HSE06 run on rutile tin(IV) oxide, Ni substituting for Sn (Ni_Sn), charge +1, spin 1/2, about C2v symmetry, nucleus: Sn with 6 O at 2.05 to 2.09 Å, 3.63 Å from the atom with the most spin, mean of 2 alike (remark: the isotropic part lacks core polarization) finished: smallest-magnitude principal value of the ¹¹⁹Sn hyperfine tensor = 22.5 MHz, A(¹¹⁹Sn) principal value (middle in magnitude) = 23.4 MHz, largest-magnitude principal value of the ¹¹⁹Sn hyperfine tensor = 24.1 MHz